Simulation summary

Formula  Space group  System  Method  Result
rhombohedral Zr₂CN  R3̄m  +0.75% equibiaxial strain in (0001)  PBE  density of electronic states g(E) within roughly 0.2 eV on either side of the Fermi level 0.254 states/eV per atom; mean carrier speed at the Fermi energy 8.106 10⁵ m/s
hexagonal SbVAs₂Cl₂  P6̄m2  fixed SbVAs₂Br₂ cell  PBE+D3(BJ)  density of electronic states g(E) within roughly 0.2 eV on either side of the Fermi level 0.384 states/eV per atom; DOS spin polarization near EF 27.34 %; maximum local spin moment 0.795 Bohr magnetons
TaMoTe₄  -  2D slab  PBE  density of electronic states g(E) within roughly 0.2 eV on either side of the Fermi level 0.346 states/eV per atom
cubic Li₃Mg  Fm3̄m  -  LDA  density of electronic states g(E) within roughly 0.2 eV on either side of the Fermi level 0.527 states/eV per atom; mean carrier speed at the Fermi energy 7.289 10⁵ m/s; Hill-averaged shear modulus GH 7.10 GPa; E_Hill 19.15 GPa; elastic tensor component C11 23.29 GPa; elastic tensor component C12 19.89 GPa
trigonal HfNbTiN₃  P3m1  -  PBEsol  density of electronic states g(E) within roughly 0.2 eV on either side of the Fermi level 0.375 states/eV per atom
A15 Nb3Al  Pm-3n  -  PBEsol  density of electronic states g(E) within roughly 0.2 eV on either side of the Fermi level 1.463 states/eV per atom
orthorhombic YReOs₂Si₂  Cmmm  at 3 GPa  optB86b-vdW  density of electronic states g(E) within roughly 0.2 eV on either side of the Fermi level 0.699 states/eV per atom
orthorhombic FePtPdNi  Pmmm  [010] axis strained uniaxially by -1%  PBEsol  density of electronic states g(E) within roughly 0.2 eV on either side of the Fermi level 0.853 states/eV per atom; mean carrier speed at the Fermi energy 3.205 10⁵ m/s; DOS spin polarization near EF -53.59 %; maximum local spin moment 3.087 Bohr magnetons; energy relative to the unstrained structure 0.776 meV atom⁻¹; tension-positive uniaxial stress -1.746 GPa